Calculations on manganese chromate (Cmcm) with r²SCAN+U shifted to the HSE06 gap yield a calculated onset energy in excess of the band gap E_g of 0.06 eV, a lowest photon energy with direct absorption coefficient α_dir ≥ 10 μm⁻¹ of 2.00 eV, a direct optical absorption coefficient α at λ = 589 nm of 14 per μm and an ideal solar cell efficiency for a 0.5 μm thick absorber with direct absorption only of 30.1 %.